Computed values

InGaRhS$_{4}$ (Imma); DFT (r2SCAN); unscreened intraband plasma energy 2.30 eV; lowest bare plasma energy over all polarisations 1.98 eV; lowest bulk plasmon energy 18.04 eV; solar energy absorption of an opaque layer 68 %; luminous transmittance T$_{lum}$ for a 10 nm thin film 59 %; hyperbolic window width 0.00 eV